Computed values

| Compound | Space group | Case | Functional | Remark | Result |
|---|---|---|---|---|---|
| a-In-Ga-O (cation ratio In:Ga = 2:1) | - | O atom (bonded to 3 In and 1 Ga at 2.07 to 2.30 Å), pristine structure from quench run 5 | r²SCAN | such values missed their lab check; a learned potential made the glass | ¹⁷O QCC (C_Q) 2.72 MHz; asymmetry ηQ of the quadrupole coupling tensor 0.73 |
| hafnium diboride | #191 | substitutional Cr on the Hf site (Cr_Hf) | r²SCAN | not checked against measurements; may not be converged with the cell's size | Cr impurity formation energy, referenced to bulk Cr and bulk Hf 3.23 eV |
| indium(III) phosphide | #216 | O substituting for P at the In core of the full 60° dislocation, Burgers vector 1/2⟨110⟩, line along ⟨110⟩, glide plane (111), core structure: glide set, with a 5/7 ring and a single period, one defect per 16.7 Å of line | HSE06 on r2SCAN geometries | the same calculation in r2SCAN missed its lab check in Si | Eb to the dislocation (q = 0, Eb > 0 attractive) 1.13 eV |
| Si cluster model Si(OH)₃-SiH₂SiH₃ undergoing Si-Si oxidation by aqueous peroxyacetic acid | - | extra explicit H2O: 3, etchant: 1 mol/L, reaction type: multistep oxidation | LC-ωPBE-D3(BJ)/SMD//B3LYP-D4 | this method missed its lab check | Gibbs free energy of association of the separated reactants into the reactant complex at 25 °C 13.2 kJ/mol; activation free energy ΔG‡ from the isolated reactants to TS1 at 25 °C (H transfer with formation of the Si-O bond) 65.8 kJ/mol; free energy ΔG of the reaction intermediate referenced to infinitely separated reactants (adduct, 25 °C) 66.1 kJ/mol; relative Gibbs energy of TS2 at 25 °C (forming Si–O, breaking Si–Si and O–O, separated reactants = 0) 90.0 kJ/mol; G_rel of the product complex (25 °C, reference: infinitely separated reactants) -513.7 kJ/mol |
| copper | #225 | Ge randomly substituted for Cu, 12.0 defects per 100 lattice sites | GGA-PBEsol | - | ρ 9.09 g/cm3; ΔV/V0 vs. the defect-free crystal with equal site count (uncertainty ≥ 0.5 percentage points) 4.8 % |
| a-Ga-Zn-O (cation ratio Ga:Zn = 1:1) | - | Zn atom (neighbours O at 1.97, 2.07, 2.08 and 2.22 Å; H at 1.65 Å; nearest metal Zn at 2.97 Å; 1.65 Å from the defect) at interstitial H (charge -1; as H on metal; nearest metals Zn at 1.7 Å, Zn at 1.8 Å, Ga at 3.0 Å, Ga at 3.1 Å and Ga at 3.1 Å) | LAK ΔSCF on r2SCAN geometries | not checked against measurements; a learned potential made the glass; usually not the lowest form at this charge; without the cell's charged background, about 0.2 eV higher per unit of positive charge | zinc 2p core-level binding energy minus its mean value in the film without defects -0.57 eV |
| GaP (F-43m) at 6.25% Zn occupancy of the Ga site (1.5×10²¹ Zn atoms per cm³) | - | periodic dopants in the neutral charge state, lattice vectors of the r2SCAN-relaxed undoped host, spin-orbit effects omitted | r²SCAN | the same calculation in HSE06 missed its lab check | computed hole-induced band gap change in the pristine host (jellium model, equal carrier density) 0.047 eV; hole optical effective mass (undoped host, same hole concentration, jellium background) 0.488 m₀; unscreened free-carrier plasma energy of the dopant-free host under p-type jellium doping to the same carrier concentration 2.09 eV |
| short-circuited Pt/o-Hf₀.₅Zr₀.₅O₂/Pt heterostructure (polar Pca2_1 phase, all layers (111)-oriented) | - | 6 cation planes thick, ordered alloy, fcc Pt strained to fit the film, abrupt single-domain model, polarization counted from cubic fluorite, with 1/2 O added for each outermost cation at its top interface | LDA on r2SCAN+rVV10 geometries | not checked against measurements; an electrode reconstructed | shift in the average of the top and bottom electron barriers on switching the polarization from down to up 0.28 eV; energy asymmetry between the polar states, E(Pup) − E(P_down) -0.58 J/m^2 |
| 4H-carborundum | - | Ga–B complex (Ga_Si–B_Si), 4H polytype, charge 0, C1 symmetry, local vibrational mode: the highest of 2, mostly of atoms other than the defect's B, in a phonon gap | HSE06 at r2SCAN's lattice | its lab check passed, but had no case like this | ω_harm (96-site cell, 1 k-point) 700 1/cm |
| tellurobismuthite (bismuth(III) telluride) | - | substitutional Pd on the Bi site (Pd_Bi) | HSE | - | Pd–Te nearest-neighbour bond length for charge -3 2.65 Å; off-center distance of the Pd dopant, charge state -3 1.65 Å |
| monoclinic gallia | - | S–Fe complex (S_O–Fe_Ga), lowest-energy configuration for each charge state | HSE | not checked against measurements | (0/2+) transition level above the valence band 1.60 eV; pressure derivative of the (+2/0) level position above the valence-band maximum 1 meV/GPa; pressure dependence of the (+2/0) level depth below EC, d(EC − ET)/dP 45 meV/GPa |
| Al₀.₂₅Ga₀.₇₅N grown pseudomorphically on GaN(0001) | - | N vacancy (charge -1; 1.0 Å into the Al0.25Ga0.75N from the interface at the Ga face (0001) of GaN; nearest its centre are Ga at 1.8 Å, Ga at 1.8 Å and Ga at 1.8 Å) in a stack | PBEsol on HSE06 geometries | atoms' shifts narrowly missed their lab check; one small model of the interface; the alloy is an ordered stand-in | initial-state ΔBE(N 1s) due to the defect (avg. of 4 atoms, higher ΔBE of 2 site types 3.3 Å from defect center) -0.49 eV |
| platinum | #225 | suspended (111)-oriented film, 1.13 nm in thickness,, 5 atomic layers thick, top surface covered by an ordered hydrogen overlayer at 7.5 atoms nm⁻² | RPBE on rescaled PBEsol geometries | this method missed its lab check on elements' work functions | WF (avg. of top and bottom faces) 5.48 eV |
| gaseous RuCpMe(CO) | - | name: carbonyl(cyclopentadienyl)(methyl)ruthenium | binary-encounter-Bethe (BEB) theory on G0W0 levels//ωB97X-D3(BJ) | not checked against measurements | peak electron-impact TICS 25.4 Å²; incident electron energy at maximum ionization cross section 74 eV |
| Ni(CO)₃* dissociation to Ni(CO)₂* + CO* on NiAl(100)-Al | - | - | harmonic transition-state theory on r2SCAN+rVV10//rev-vdW-DF2 | the same calculation in rev-vdW-DF2 missed its lab check on barriers | log10 kf(200 °C) in s⁻¹ 12.7; log10 kf(300 °C) in s⁻¹ 12.6; log10 kf(400 °C) in s⁻¹ 12.6; log10 kb (s⁻¹ per site, unit coverages) at 300 °C -1.0 |
| an O vacancy with added H near the interface of Al2O3 on 4H-SiC(0001) | - | 0.8 Å into the amorphous Al2O3 from interface 1, the Si face, (0001), of 4H-SiC against Al2O3 | r²SCAN | one site in one model; the glass itself may hold the carrier; includes a wider rearrangement of the stack; the same calculation in HSE06 missed its lab check | E(+1/-1) − EV in terms of the 4H-SiC valence band edge 2.44 eV |
| the reaction SiCl2I2* → SiCl2I* + I* on Co/Si-terminated CoSi2(110) | - | - | harmonic transition-state theory on optB88-vdW//rev-vdW-DF2 | the same calculation in rev-vdW-DF2 missed its lab check on barriers | log10 kf(200 °C) in s⁻¹ 10.4; log10 kf(300 °C) in s⁻¹ 10.9; log10 kf(400 °C) in s⁻¹ 11.2; log10 kb (s⁻¹ per site, unit coverages) at 300 °C -1.6; log10 of the fraction of gas-phase collisions with the surface that lead to reaction at 300 °C 0.0 |
| β-Si₃N₄ (0001) covered by 6.0 F and 6.0 NH per square nanometre | - | C atom (bonded to 3 H and C; 2.6 Å above the adsorbate-free surface's top heavy atom; one of 2 alike) of intact adsorbed AlEt3, surface concentration Γ = 0.67 nm⁻² | r2SCAN+rVV10 | at best metastable, as a reacted form is lower | bond distance R(C–H) 1.09 Å; C-C bond distance 1.53 Å |
| intermediate in the aqueous cleavage of the Si-F bond of Si(OH)3-F by OH⁻ | - | 2 further explicit waters, etchant at 1 mol/L, associative path; at this point: adduct | B3LYP-D4/C-PCM | - | d(Si–F) for the bond to the leaving group 1.771 Å |
| ordered Hf₀.₅Zr₀.₅O₂ | #7 | H–Y complex (Hᵢ–Y_Hf), polar orthorhombic phase, Hf and Zr in alternate (001) planes, charge -1, spin 1/2, about C1 symmetry, nucleus: O with 1 Hf at 2.10 Å, 2 Zr at 2.13 to 2.20 Å and 1 Y at 2.38 Å, 2.2 Å from the atom with the most spin | PBEsol on HSE06 geometries | this charge is never the stable one | ¹⁷O Fermi contact term -5.92 MHz; anisotropic ¹⁷O hyperfine coupling constant b (A∥ = a + 2b) -5.00 MHz; ¹⁷O NQCC 1.50 MHz; net spin within the atom's Voronoi cell 0.050 electrons |
| Re_3/AlN(10-10) (clean surface) | - | best structure from the search, no reaction with the substrate | GGA-PBEsol | the same calculation in r2SCAN+rVV10 missed its lab check; a cluster changed between flat and heaped in this method | Eb = [n E_adatom/slab − E_cluster/slab − (n − 1) E_slab]/n 2.06 eV; adatom detachment energy (one atom, final state an isolated adatom) 2.68 eV; excess energy per atom relative to the bulk metal 3.32 eV; Eb = (E_slab + n E_atom − E_cluster/slab)/n 5.46 eV |
| clean Rh(111) | - | band of the rock of CH3 bonded to C (mixed with the twist of CH2 bonded to C and Zn; the 3rd highest in wavenumber of 4 such; 3 modes per cell) at the reacting site after the step ZnEt2 → ZnEt* + Et*, computational cell 1.0 nm² in area | r2SCAN+rVV10 | such values missed their lab check in r2SCAN+rVV10; the product may have lower forms | intensity-weighted mean harmonic frequency 916 1/cm; harmonic wavenumber with deuterium substituted for hydrogen 671 1/cm |
| C diffusion into the Al-terminated Al₃Ti(110) surface | - | carbon at 1.4 atoms per nm², moving from its lowest energy minimum at depths up to 2.15 Å to its lowest at depths of 2.15 to 5 Å | RPBE on rescaled rev-vdW-DF2 geometries | not checked against measurements; a whole plane shifted sideways, so it may depend on the slab's size | overall activation energy (no ZPE) 2.07 eV |
| amorphous In-Zn oxide (In:Zn = 5:1) | - | In atom (bonded to 5 O; to 6 O without the defect; 2.71 Å from the defect) at an O vacancy with one H 3.7 Å away (charge -1; as H on metal; the missing O was bonded to 3 In; the metals nearest to the vacant site are In at 1.9 Å, In at 2.0 Å, In at 2.4 Å, In at 2.7 Å and Zn at 4.0 Å) | r²SCAN | not checked against measurements; a learned potential made the glass; the structure isn't a minimum in HSE06; it may ionize in a larger cell; metals trap two of the electrons, and in HSE06 such forms are almost never as stable as charge +1; without the cell's charged background, about 0.2 eV higher per unit of positive charge; with the core hole its sign may differ | In 1s BE shift (initial state only) vs. mean In BE of the defect-free film 0.24 eV; In 1s binding energy shift without final-state effects, relative to the same atom in the absence of the defect 0.20 eV |